Simulation summary

When CsCl-type AuCs [Pm-3m, No. 221] (+2.4% uniaxial deformation along [001]) is calculated with DFT (PBE) (remark: without LO-TO splitting), the top zone-centre optical mode is 46 cm^-1.